DFT results

| Compound | Functional | Remark | Thermodynamic threshold (T = 0 K) [eV] |
|---|---|---|---|
| EI fragmentation RuH₂(CO) + e⁻ → [CO]⁺ + RuH₂ + 2e⁻ (gas phase) | CCSD(T)//ωB97X-D3(BJ) | not checked against measurements | 16.51 |
| gas-phase dissociative electron attachment e⁻ + SeH(NEtMe) → Se(NEtMe)⁻ + H | B2GP-PLYP-D3(BJ)//ωB97X-D3(BJ) | not checked against measurements | 1.21 |